compound; symmetry; case; functional; electron work function [eV]; experimental value
PtNiCuAl2; P3m1; (11-20) surface, thickness t = 4.1 Å; PBEsol; 4.6; -
indium bismuthide (InBi); -; slab model of the (100) surface, approx. thickness 12 Å, Sb instead of the outermost Bi; PBEsol; 4.2; -
ordered NbAs0.5P0.5; Imm2; (010) surface, thickness t = 5.1 Å; PBEsol; 4.5; -
TiTaAl4; Amm2; (010) surface, thickness t = 5.8 Å; LDA; 4.5; -
copper disulfide (CuS2); Pnnm; (100) surface, thickness t = 7.1 Å; PBE; 5.1; -
Ti3Pb; -; (0001) film, about 10 Å thick, with In for the outermost Pb; PBEsol; 4.4; -
rhombohedral Sb; R-3m; (0001) surface, 14.7 Å film; PW91+SOC; 4.3; Sb (rhombohedral, R-3m): work function 4.6 eV
GdYN2; P4/mmm; (110) surface, thickness t = 4.9 Å; PBEsol; 2.5; -
HfPdSi; Pnma; (010) surface, 5.8 Å film; PBE; 4.4; -
HfZr; P-6m2; (11-20) surface, 9.5 Å film; PBEsol; 3.2; -
hexagonal close-packed technetium; -; (10-10) surface, thickness t = 9.4 Å; PBEsol; 4.6; Tc (P63/mmc): work function 4.88 eV (polycrystal)
beta-zirconium monosilicide; Cmcm; (010) surface, thickness t = 9.9 Å; PBE; 3.3; -